Calculated properties

formula	space group	method	a [Å]	unit cell dimension b [Å]	c-axis length [Å]	calculated density [g cm⁻³]	⟨d_NN⟩ [Å]	conventional-cell β [deg]
Cu1 Ni1	C2/m	LDA	8.115	2.454	4.260	9.719	2.417	100.0